Formula; Case; Method; Remark; ΔE_des of the etch product [eV]
α-AlF3 (01-12) surface with one additional AlF3 unit on it; reaction Al(TMEDA)* + 3 F* → AlF3(TMEDA)(g) (TMEDA = tetramethylethylenediamine) at the added Al atom (originally bonded to 5 F), 1.92 nm² supercell; RPBE//r2SCAN+rVV10; not checked against measurements; 1.93
beta-ZrF4 (100); reaction Zr(acac)* + 3 F* → Zr vacancy + ZrF3(acac)(g) at a top Zr atom (originally bonded to 6 F), 1.54 nm² supercell; ωB97M-V//r2SCAN+rVV10; not checked against measurements; 4.38
fluorinated monoclinic HfO2(-111), with 18.3 F per nm²; reaction Hf(acac)* + 3 F* → Hf vacancy + HfF3(acac)(g) at a top Hf atom (originally bonded to already come out onto the surface, 6.3 Å from its site, and has 6 F), in a rebuilt form of the surface, 1.31 nm² cell; ωB97M-V//r2SCAN+rVV10; "not checked against measurements; the surface has many rebuilt forms, and lower ones may exist; the surface is metastable, as it has a lower form"; 3.65
fluorinated α-Al2O3(0001) with 15.3×10¹⁴ F/cm²; reaction Al(en)* + 3 F* → Al vacancy + AlF3(en)(g) (en = ethylenediamine) at a top Al atom (originally bonded to 3 O and 3 F), 1.37 nm² supercell; ωB97M-V//r2SCAN+rVV10; not checked against measurements; 3.24
MgCl2(10-14); reaction Mg(py)* + 2 Cl* → Mg vacancy + MgCl2(py)(g) (py = pyridine) at a top Mg atom (originally bonded to 5 Cl), 1.56 nm² cell; ωB97M-V//r2SCAN+rVV10; not checked against measurements; 3.20
(01-12) facet of InF3; reaction InH* + 2 F* → In vacancy + InHF2(g) at a top In atom (originally bonded to 6 F), 1.17 nm² supercell; rev-vdW-DF2//r2SCAN+rVV10; "not checked against measurements; a state may be metastable"; 3.22
beta-ZrF4 (100); reaction ZrI3* + F* → Zr vacancy + ZrFI3(g) at a top Zr atom (originally bonded to 6 F), 1.54 nm² supercell; RPBE//r2SCAN+rVV10; not checked against measurements; -1.55
clean NiO(100) surface; reaction Ni(Me2amd)2* + 2 H* (on O) → Ni vacancy holding 2 H + Ni(Me2amd)2(g) (Me2amd = N,N'-dimethylacetamidinate) at a top Ni atom (originally bonded to 5 O), 1.38 nm² supercell; HSE06-D3(BJ)//r2SCAN+rVV10; "not checked against measurements; crowded by its periodic images"; 3.36
Co(0001) + adatom; reaction CoCl2(CO)* → CoCl2(CO)(g) at the added Co atom (originally bonded to 3 Co), 1.31 nm² supercell; RPBE//r2SCAN+rVV10; "not checked against measurements; a state may be metastable; another spin state is close in energy"; 1.95
non-crystalline HfF4; reaction Hf(HCOO)4* → Hf vacancy + Hf(HCOO)4(g) at a top Hf atom (originally bonded to 6 F), 1.39 nm² supercell; ωB97M-V//r2SCAN+rVV10; "not checked against measurements; one site of one small amorphous model"; 4.32
NiCl2(10-14); reaction Ni(CO)* + 2 Cl* → Ni vacancy + NiCl2(CO)(g) at a top Ni atom (originally bonded to 5 Cl), 1.44 nm² cell; r2SCAN+rVV10; "not checked against measurements; another spin state is close in energy"; 3.30
non-crystalline HfOF2; reaction Hf(CH3)3* + F* → Hf vacancy + HfF(CH3)3(g) at a top Hf atom (originally bonded to 6 F), 1.39 nm² supercell; RPBE//r2SCAN+rVV10; "not checked against measurements; one site of one small amorphous model"; -0.16
5-coordinated surface site of GaF3 (01-12); reaction Ga(acac)2* + F* → Ga vacancy + GaF(acac)2(g) at a top Ga atom (originally bonded to 5 F), 2.01 nm² supercell; r2SCAN+rVV10; "not checked against measurements; a state may be metastable"; 4.77
fluorinated wurtzite ZnO (10-10) surface with an F coverage of 11.9 nm⁻²; reaction Zn(C2H5)* + F* → Zn vacancy + ZnF(C2H5)(g) at a top Zn atom (originally bonded to 4 F and 1 O), 1.34 nm² supercell; ωB97M-V//r2SCAN+rVV10; "not checked against measurements; the surface is metastable, as it has a lower form"; 1.76
clean MgO(100) surface; reaction Mg(acac)2* + 2 H* (on O) → Mg vacancy holding 2 H + Mg(acac)2(g) at a top Mg atom (originally bonded to 5 O), 1.41 nm² supercell; ωB97M-V//r2SCAN+rVV10; "not checked against measurements; a state may be metastable; crowded by its periodic images"; 2.68
CoCl2(10-14) with an extra CoCl2 formula unit; reaction Co(acac)* + Cl* → CoCl(acac)(g) at the added Co atom (originally bonded to 4 Cl), 1.49 nm² supercell; HSE06-D3(BJ)//r2SCAN+rVV10; not checked against measurements; 1.73
(001) facet of CuCl2; reaction Cu(acac)2* → Cu vacancy + Cu(acac)2(g) at a top Cu atom (originally bonded to 4 Cl), 1.67 nm² supercell; r2SCAN+rVV10; "not checked against measurements; a lower magnetic state may exist; a state is an ion pair, not a neutral adsorbed molecule; a state may be metastable; an electron also moves, which the equation doesn't show; its electronic state is in doubt"; 1.56
δ-ZnCl2(100) surface; reaction Zn(PMe3)2* + 2 Cl* → Zn vacancy + ZnCl2(PMe3)2(g) at a top Zn atom (originally bonded to 4 Cl), 1.82 nm² supercell; HSE06-D3(BJ)//r2SCAN+rVV10; "not checked against measurements; a state may be metastable"; 2.39
(10-10) facet of LaCl3; reaction La(CH3COO)* + 2 Cl* → La vacancy + LaCl2(CH3COO)(g) at a top La atom (originally bonded to 8 Cl), 1.96 nm² supercell; rev-vdW-DF2//r2SCAN+rVV10; not checked against measurements; 4.58
unmodified (-111) face of monoclinic-phase HfO2; reaction Hf(hfac)4* + 4 H* (on O) → Hf vacancy holding 4 H + Hf(hfac)4(g) at a top Hf atom (originally bonded to 6 O), 1.31 nm² supercell; HSE06-D3(BJ)//r2SCAN+rVV10; "not checked against measurements; a state may be metastable; crowded by its periodic images"; 3.09
bare bixbyite In2O3(111); reaction InCl3(CH3CN)* + 3 H* (on O) → In vacancy holding 3 H + InCl3(CH3CN)(g) at a top In atom (originally bonded to 5 O), 1.78 nm² cell; rev-vdW-DF2//r2SCAN+rVV10; "not checked against measurements; a state may be metastable; the last uptake includes an O atom's return to its site"; 2.39
(0001) facet of LaF3; reaction La(THF)* + 3 F* → La vacancy + LaF3(THF)(g) at a top La atom (originally bonded to 9 F), 1.33 nm² supercell; r2SCAN+rVV10; not checked against measurements; 6.23
fluorinated rutile SnO2(110) (9.3 F/nm²); reaction SnH* + 3 F* → Sn vacancy + SnHF3(g) at a top Sn atom (originally bonded to 5 O and 1 F), 1.29 nm² supercell; rev-vdW-DF2//r2SCAN+rVV10; "not checked against measurements; a state may be metastable; sensitive to the slab's thickness"; 4.43
non-crystalline AlOF; reaction AlBr* + 2 F* → Al vacancy + AlF2Br(g) at a top Al atom (originally bonded to 4 F and 2 O), on a reconstructed surface, cell area 1.39 nm²; HSE06-D3(BJ)//r2SCAN+rVV10; "not checked against measurements; one site of one small amorphous model"; 5.37